Simulation summary

According to r²SCAN, Al13Ti5Sc2 [No. 123] has a formation energy of -0.38 eV/atom.
At the r²SCAN level, Al2HgSiO6 [No. 5] shows an electronic permittivity by r2SCAN of 3.56.